Simulation summary

cobalt nickel silicide (Co$_5$Ni$_3$Si$_4$) [#6]; r2SCAN meta-GGA; a-axis lattice constant: 4.866 Å; b: 3.667 Å; unit cell dimension c: 6.996 Å
Cu3Au-type InNi$_3$, $\mathrm{Pt_{Ni}}$, 1 in 24; r2SCAN meta-GGA; a-axis lattice constant: 3.716 Å; average distance from the dopant site to its 12 nearest neighbors: 2.675 Å; change in average atomic volume: 1.419 %
ruthenium palladium silicide (RuPdSi$_4$) [#166]; r2SCAN meta-GGA; a-axis lattice constant: 4.029 Å; unit cell dimension c: 19.66 Å
Ni3Si4 [P-1]; r2SCAN meta-GGA; a-axis lattice constant: 3.611 Å; b: 4.638 Å; unit cell dimension c: 5.683 Å
potassium hexafluoropalladate(IV) [#164], $\mathrm{Cu_{Pd}}$, 1 in 6; r2SCAN meta-GGA; a-axis lattice constant: 5.687 Å; unit cell dimension c: 4.619 Å; average distance from the dopant site to its 6 nearest neighbors: 1.836 Å; change in average atomic volume: -0.717 %
ZrTi2Te6 [P-31m], Ta substituting for Ti, 1 in 6; r2SCAN+rVV10; a-axis lattice constant: 6.669 Å; unit cell dimension c: 6.704 Å; average distance from the dopant site to its 6 nearest neighbors: 2.806 Å; change in average atomic volume: 0.066 %
magnesium lead selenide (MgPb$_7$Se$_8$) [#2]; r2SCAN meta-GGA; a-axis lattice constant: 4.305 Å; b: 7.509 Å; unit cell dimension c: 14.28 Å
WNbS$_2$Te$_2$ [#8]; r2SCAN+D3(BJ); a-axis lattice constant: 27.20 Å; b: 3.390 Å; unit cell dimension c: 5.882 Å; ρ: 7.321 g/cm3; mean NN distance: 2.520 Å; ∠(a, c) of the conventional cell: 94.51 deg